LDA gives rhombohedral Cd2Pb3S3Te2 in R3m, rhombohedral an effective mass of electrons of 0.20 m_0.
PET-OMAD-S (machine-learned potential) gives K2ZnGeCl6 in R3 (+3% biaxial strain in the (10-10) plane) an energy difference ΔE with respect to the unstrained lattice of 1.855 meV atom⁻¹ and a mean in-plane normal stress in the tension-positive convention of 0.305 GPa.
MACE-MPA-0 (machine-learned potential) gives YHfIr2Al in I-4m2 an incompressibility of 133 GPa.
LDA gives CsAsH2 in Cm a formation energy from the elements of -0.41 eV per atom.
rev-vdW-DF2 gives monoclinic Ga2MgTe2Se2 in C2, monoclinic an effective mass of electrons of 0.17 m_0.
GGA-PBEsol gives tetragonal LaNiGa3 intermetallic in I4mm, tetragonal a volume per atom of 18.3 A^3/atom.
r²SCAN predicts that hexagonal ZnTe in P63mc, hexagonal (pressure: 1 GPa) has a volumetric change of -1.901 %.
TASK gives Rb2Sb2STe3 in P1 (remark: doubtful) a direction-averaged hole mass mh (harmonic mean) of 1.975 m_0.
LAK gives tetragonal Sc4ZrO4 (scandium zirconium oxide) in I4/m, tetragonal (lattice fixed to that of Sc4ZrN4) an electronic density of states near the Fermi level (within about 0.2 eV) of 0.495 states/eV per atom.
PET-OMAD-S+D3(BJ) (machine-learned potential) gives trigonal InGeBiS in P3m1, trigonal an incompressibility of 42 GPa.
GGA-PBEsol gives tetragonal BaYNi2Si2 (barium yttrium nickel silicide) in P4mm, tetragonal a frequency of the lowest Γ-point optical mode (negative values denote imaginary frequencies) of 94.99 cm⁻¹, a ρab (phonon-limited, 300 K) of 35.42 μΩ·cm, a 300 K lattice-scattering resistivity along c of 186.7 μΩ·cm, an EPC constant λ of 0.355 and an electron MFP at room temperature of 4.886 nm.
r²SCAN gives Ba2LaAgF8 in I4/mmm (remark: without LO-TO splitting) a highest phonon wavenumber at q = 0 (without LO–TO splitting) of 388 cm⁻¹.